First-principles data

Task: estimate the r2SCAN+rVV10 result for the etch step (*NH)(*O)Si(OH)2 + H2O(g) → (*O)Si(OH)3 + *NH2 (H2O breaking the Si-N back bond; once the site has reacted with 1 H2O) on amorphous Si2N2O with 1.7 NH2, 3.4 OH and 3.4 NH per nm² (at the Si that starts bonded to O at 1.62, O at 1.63, O at 1.66 and N at 1.71 Å, whose 1.71 Å bond breaks, 1.18 nm² cell) (remark: not checked against measurements; its edge-sharing tetrahedra may be unusually reactive; one patch of a glass that a learned potential made; one site of one small amorphous model; the surface is metastable, as it has a lower form).
Answer: reaction energy ΔEr (product relative to isolated reactants) 0.81 eV